AM05 predicts that CuAu$_2$Ag$_6$Sn$_3$ (C2/m) (remark: doubtful: it includes the strain energy of another functional's geometry) has an enthalpy of formation of 0.0 eV per atom.